DFT results

## Sr2P2S6 in P21/c, element: P
r2SCAN-L results
change of ³¹P's mean shielding with volume: -1.62 ppm per %
largest ³¹P magnetic shielding span (σ_33 − σ_11): 33 ppm

## NaBiGeTe3 in P3m1
strained cells' stresses (r2SCAN+rVV10) results
longitudinal modulus C_L as entered in AMSET: 66 GPa

## RbMoSbO6 in Ima2
r²SCAN results
net magnetization: 0.0 μB per atom

## CsFeO2 in Fd-3m
r2SCAN+U results
ρ_calc: 4.71 g/cm³
signed distance to the hull of all other phases (positive above): 23 meV atom⁻¹

## CaCu5(30-31) surface in P6/mmm
r²SCAN results
surface energy per unit area: 1.3 J/m2

## La4N3H in Cmmm
r²SCAN results
net magnetization: 0.0 μB per atom

## In2BiP in I-42d
HSE results
V/N: 31 Å³/atom

## Heusler Ni2HfAl in Fm-3m
the Boltzmann equation for a metal (on r2SCAN's electron-phonon coupling, with PBEsol's spin-orbit correction) results
electron λ_mfp (300 K, r2SCAN, any SOC correction applied): 3.1 nm
phonon-limited electrical resistivity at 300 K (r2SCAN, including any spin-orbit correction): 37.47 micro-ohm cm
r2SCAN square-wire resistivity ρ (w = 8 nm, T = 300 K, any SOC correction included): 43.5 micro-ohm cm
Drude scattering time τ at 300 K: 6.14 fs
resistivity along the most resistive direction divided by that along the least resistive (r²SCAN, any spin-orbit correction included): 1.00
electrical resistivity due to phonon scattering at 300 K in the direction of highest conductivity (r²SCAN plus any spin-orbit coupling correction): 37.47 micro-ohm cm

## gallium iodate in P6_3
r²SCAN results
bulk elastic modulus: 37 GPa

## MnCo2Ga4 in R-3m
phonons alone in PBEsol, with the spins held in order, at 300 K results
ρ_ph(300 K): 16.20 micro-ohm cm
mean free path of conduction electrons at 300 K limited by lattice vibrations alone: 9.7 nm

## boron monosulfide in R3m
r2SCAN with the gap of HSE06, with independent particles results
largest principal static electronic refractive index n(0): 2.53
single-oscillator energy E_0: 8.0 eV

## NdScSi in I4/mmm
r²SCAN results
ρ_calc: 4.91 g/cm³
signed distance to the hull of all other phases (positive above): -31 meV atom⁻¹
N(E_F): 0.51 per eV per atom

## MgGa2SiN4 in Pmn2_1, temperature: 300
HSE results
κ_ph at 300 K along the most thermally conductive direction, from the BTE at the HSE06 level: 82.30 W/(m K)
average lattice thermal conductivity without isotope scattering at 300 K from the Boltzmann transport equation using HSE06: 81.21 W/(m K)
relative contribution of four-phonon processes to the scattering of heat-carrying modes at 300 K, from the Boltzmann transport equation with HSE06: 2.1 %
phonon mean-free-path at a normalised accumulated thermal conductivity of 0.5 at 300 K (Peierls–Boltzmann equation, HSE06): 434.9 nm
300 K lattice thermal conductivity (LTC) along a from the Peierls–Boltzmann equation using HSE06: 82.30 W/(m K)
b-axis lattice thermal conductivity at 300 K (HSE06, phonon BTE): 72.86 W/(m K)

## Hf3Sn in Cmcm, spin-paired calculation
r²SCAN results
computed energy band gap: 0.0 eV

## MgGa2SnN4(210) surface in Pmn2_1
r2SCAN+rVV10 results
surface energy per unit area: 1.9 J/m2

## bismuth nickelate in P-1
r2SCAN+U results
thermal-conductivity-weighted median phonon mean free path Λ_50 at 300 K (Boltzmann transport, r2SCAN with Hubbard U): 42.9 nm
four-phonon scattering fraction for heat-carrying modes at 300 K from the Boltzmann transport equation with r2SCAN+U: 5.8 %
fraction of bulk lattice thermal conductivity retained at a grain size of 50 nm (300 K, r2SCAN+U): 59.5 %

## Tl5Hg2Te5(20-1) surface in C2/m
r2SCAN+rVV10 results
surface energy per unit area: 0.3 J/m2

## Ba5GeBr5(10-2) surface in C2/m
r²SCAN results
surface energy per unit area: 0.3 J/m2

## In2F3 in P2_1/c
HSE results
computed min. direct gap: 2.24 eV
computed SOC-corrected band gap: 2.15 eV

## Lu3SeS2 in P-3m1
GGA-PBEsol results
electron-phonon-coupling-weighted log-average phonon energy: 10.4 meV
clean-limit London penetration depth: 47 nm
clean-limit coherence length: 163 nm
superconducting gap anisotropy on the Fermi surface: 46 %
λ × mean-squared phonon energy: 175 meV²

## Na4Tl in I4/m
r²SCAN results
remark: the magnetic order is undecided
net magnetization: 0.1 μB per atom

## RuMo2Se4 in P-1
Boltzmann equation in r2SCAN results
r2SCAN BTE coherent share of κ_lat at 300 K: 0.71 %
lattice thermal conductivity anisotropy ratio κ_max/κ_min at 300 K (BTE, r2SCAN): 1.22
κ_lat along the lowest-conductivity axis (T = 300 K, BTE, r²SCAN): 8.24 W/(m K)
r2SCAN BTE mode-averaged phonon linewidth normalized by frequency at 300 K: 0.51 %
κ_l,avg at T = 300 K (r²SCAN): 9.22 W/(m K)

## NiTiTeO6 in P4_2nm, temperature: 300, grain: 50
HSE results
remark: without scattering by spins
κ_ph at 300 K along the most thermally conductive direction, from the BTE at the HSE06 level: 14.90 W/(m K)
average lattice thermal conductivity without isotope scattering at 300 K from the Boltzmann transport equation using HSE06: 14.98 W/(m K)
300 K lattice thermal conductivity (LTC) along a from the Peierls–Boltzmann equation using HSE06: 14.90 W/(m K)
b-axis lattice thermal conductivity at 300 K (HSE06, phonon BTE): 14.90 W/(m K)
component of the lattice thermal conductivity tensor along c at 300 K (DFT-HSE06, BTE): 14.32 W/(m K)

## HfS5 in Cmcm
vdW-DF3-opt2 results
enthalpy of formation: -0.7 eV/atom